DFT results

hexagonal Ta2NbN3 (P-6) / PW91 / energy of formation -1.2 eV per atom
trigonal NbMoN2 (P-3m1) / PW91 (remark: doubtful: it includes the strain energy of another functional's geometry) / energy of formation -0.7 eV per atom
tetragonal Ni4BC (I422) / TPSS (remark: doubtful: it includes the strain energy of another functional's geometry) / energy of formation 0.1 eV per atom
rhombohedral Zn3TlCrO6 (R3m) / PBE+U / energy of formation -1.7 eV per atom